Crystal; Space group; Case; Method; Remark; Result
Pb₃SeTe₂; Pmmn, orthorhombic; (100) surface, 4.5 Å film; DFT (r2SCAN); -; electron affinity (EA) 3.42 eV
Rh₂Ni₃; R-3m, rhombohedral; -; DFT (r2SCAN); -; magnetization M 0.80 μ_B/atom
NbAu₂; P6/mmm, hexagonal; Ti substituting for Au, 1 in 18; vdW-DF-C09; doubtful; net spin magnetisation per cell 0.001 μB
Bi5Se8; F-43m; (001) surface, 11.9 Å film; hybrid DFT (HSE06); -; calculated band gap 0.00 eV
ordered Hf₀.₅Ti₀.₅Si₂; Pmma, orthorhombic; (110) surface, 7.6 Å film; hybrid DFT (HSE06); -; work function 4.23 eV
LaPS; Pnma, orthorhombic; Si substituting for P, 6.25% Si; r2SCAN+D3(BJ)-ATM; -; "net spin magnetisation per cell 1 μB; maximum atom-resolved spin moment 0.164 μB"
Pt₇Ga₂Sn; I4/mmm, tetragonal; -; PET-MAD-S 1.6 (machine-learned potential); -; "shear modulus (VRH average) 56.72 GPa; Young's modulus (Voigt–Reuss–Hill average) 154.0 GPa; C11 242.0 GPa; C12 145.6 GPa; C13 152.8 GPa; C33 235.2 GPa"
RuIr₂NiAl₄; P4mm, tetragonal; Pt substituting for Ir (14-fold site), 1 in 8; DFT-PBEsol; -; D(E) averaged from about 0.4 eV below to about 0.4 eV above E_F 0.301 states/eV per atom
Sr₂Bi₂O₂Te₃; C2/m, monoclinic; -; hybrid DFT (HSE06); doubtful; hole effective mass m_h* harmonically averaged over directions 0.260 m_e
Sr3CaO4; Pm-3m; neutral O vacancy (next to 2 Ca and 4 Sr), 32-atom cell, from the pure elements; SevenNet-l3i5+D3(BJ) (machine-learned potential); -; energy of formation 7.02 eV
YNi₂In; P6₃/mmc, hexagonal; neutral Y-on-In antisite, 32-atom cell; DFT-PBEsol; -; D(E) averaged from about 0.4 eV below to about 0.4 eV above E_F 0.672 states/eV per atom
Au3Cu13; Amm2; neutral Au vacancy (next to 1 Au and 11 Cu), 32-atom cell; DFT (r2SCAN); -; "mean outward NN displacement Δr around the defect -0.073 Å; maximum atomic displacement in the host lattice 0.140 Å"
Heusler ScPd2In; Fm-3m; -; PET-OMAD-S (machine-learned potential); -; atomic volume 17.0 Å³/atom
Bi₄As₂S₃; P-3m1, trigonal; Te substituting for S (3-fold site), 1 in 12; r2SCAN+D3(BJ); -; "lattice parameter a 4.117 Å; length of lattice vector c 16.42 Å; average of the 3 shortest interatomic distances from the doping site 3.013 Å; relative change in mean atomic volume 1.922 %"
lithium orthoantimonate; P2/c, monoclinic; -; DFT-PBEsol; -; conduction-band effective mass 0.55 m_e
cristobalite-like germanium diselenide; I-42d, tetragonal; Re substituting for Ge, 1 in 10; DFT (r2SCAN); -; "net spin magnetisation per cell 0.998 μB; maximum atom-resolved spin moment 0.659 μB"
PdSnSe₄; C2/m, monoclinic; neutral Sn-on-Se antisite (next to 1 Pd and 2 Sn), 36-atom cell, from the pure elements; rVV10; -; energy of formation 0.61 eV
La₅CS₄; -; thin (110)-oriented layer, about 13 Å thick ({210} on the underlying cubic axes); hybrid DFT (HSE06); -; work function 2.16 eV
Mg2SeTe; P3m1; -; DFT (r2SCAN); -; "C44 13.52 GPa; Poisson's ratio (Hill) 0.340; speed of sound (longitudinal, polycrystalline) 4.211 km/s; v_t (polycrystal) 2.071 km/s; Debye temperature derived from elastic moduli 223.4 K"
ordered Hf₀.₈Zr₀.₂Se₂; C2/m, monoclinic; -; PBE0@PBE; -; calculated band gap 1.85 eV
Mg₄LaIr₂; P4₂/mnm, tetragonal; -; DFT-PBEsol; -; D(E) averaged from about 0.4 eV below to about 0.4 eV above E_F 0.396 states/eV per atom
AcIrCoO6; P312; -; TM; -; "spin polarization near the Fermi level -4.92 %; maximum atom-resolved spin moment 1.087 μB"
InAl2NP2; Imm2; -; hybrid DFT (HSE06); -; "calculated largest eigenvalue gap in the neighborhood of the Fermi level 1.731 eV; calculated energy separation between the highest filled and lowest empty states 1.731 eV"
Ti6PdSn; Pm-3; neutral Ti-on-Sn antisite, 32-atom cell, from the pure elements; r2SCAN-L; doubtful: it includes the strain energy of another functional's geometry; energy of formation 1.53 eV
LaCoGa₆; P4/mmm, tetragonal; Al substituting for Ga (next to 2 Co and 3 Ga), 1 in 24; DFT-PBEsol; -; ΔE_sub -0.14 eV
Co₅Ni; P-62m, hexagonal; (10-10) surface, 11.1 Å film; r2SCAN+rVV10; -; specific surface energy 2.89 J m⁻²
ordered Mg₀.₅Zn₀.₅Zr₂; P4/mmm, tetragonal; (110) surface, 6.6 Å film; DFT (LDA); -; work function 3.28 eV
ordered In₀.₅Al₀.₅S; Ima2, orthorhombic; (010) surface, 13.5 Å film; HISS; -; calculated band gap 1.80 eV
BaIn₂Ga₂; I4/mmm, tetragonal; (100) surface, 7.1 Å film; MS-B86bl; -; calculated band gap 0.00 eV
Al₂In₄PAs₅; P1, triclinic; -; hybrid DFT (HSE06); -; calculated band gap 1.40 eV
Mo₂GaC MAX phase; -; Na substituting for Mo, 1 in 16; DFT-PBEsol; -; ΔE_sub 1.55 eV
Ni₂ZnAl₂; P-3m1, trigonal; (0001) surface, 4.9 Å film; DFT (r2SCAN); doubtful; D(E) averaged from about 0.2 eV below to about 0.2 eV above E_F 0.463 states/eV per atom